Sr₂Zn (space group #12) by r2SCAN meta-GGA -> minimum Zn–Zn interatomic distance 2.71 angstrom, Sr–Zn nearest-neighbor distance 3.31 angstrom
ZrAgZnIn (space group Pmmm) by r2SCAN meta-GGA -> Ag–In nearest-neighbor distance 2.97 angstrom, Zr–Zn nearest-neighbor distance 2.97 angstrom
ErLuAg2O4 (space group P-3m1) by r2SCAN meta-GGA -> Ag–O nearest-neighbor distance 2.06 angstrom, Lu–O nearest-neighbor distance 2.23 angstrom, Er–O nearest-neighbor distance 2.24 angstrom
CeNi4PdH7 (space group F-43m) by r2SCAN meta-GGA -> Ni–H nearest-neighbor distance 1.63 angstrom, Pd–H nearest-neighbor distance 1.89 angstrom, Ce–H nearest-neighbor distance 2.67 angstrom
Mg₆ZnIn₁₂ (space group #148) by r2SCAN meta-GGA -> Mg–Zn nearest-neighbor distance 3.00 angstrom, Mg–In nearest-neighbor distance 3.04 angstrom, Zn–In nearest-neighbor distance 3.04 angstrom
Na₃YSb₂Te₆ (space group #12) by r2SCAN+rVV10 -> Sb–Te nearest-neighbor distance 3.07 angstrom, Y–Te nearest-neighbor distance 3.09 angstrom, Na–Te nearest-neighbor distance 3.19 angstrom
BaNiSi₂ (space group #166) by r2SCAN meta-GGA -> Ni–Si nearest-neighbor distance 2.36 angstrom, Ba–Si nearest-neighbor distance 3.33 angstrom
half-Heusler LiAlGe by r2SCAN meta-GGA -> Al–Ge nearest-neighbor distance 2.58 angstrom, Li–Ge nearest-neighbor distance 2.58 angstrom
Ti₂Ni₃Zn (space group #164) by r2SCAN meta-GGA -> Ti–Ni nearest-neighbor distance 2.47 angstrom, Ni–Zn nearest-neighbor distance 2.50 angstrom
Li₂Ga₂Te₃Se (space group #5) by r2SCAN+rVV10 -> Ga–Se nearest-neighbor distance 2.43 angstrom, Li–Se nearest-neighbor distance 2.53 angstrom, Ga–Te nearest-neighbor distance 2.61 angstrom
HfTi3Al2 (space group P-3m1) by r2SCAN meta-GGA -> Ti–Al nearest-neighbor distance 2.66 angstrom, Hf–Ti nearest-neighbor distance 2.83 angstrom
RaIr4S8 (space group C2/m) by r2SCAN meta-GGA -> Ir–S nearest-neighbor distance 2.27 angstrom, Ra–S nearest-neighbor distance 3.19 angstrom